compound; symmetry; method; cell volume per atom [Å³ per atom]
orthorhombic FrF3; P212121, #19; r2SCAN; 22.7
tetragonal Ba2Ag5Ge3; P-4m2, #115; r2SCAN; 24.0
monoclinic Ca2LaRhO6; P21/c, #14; r2SCAN; 13.6
tetragonal K2PaMoO6; I4/mmm, #139; r2SCAN; 14.4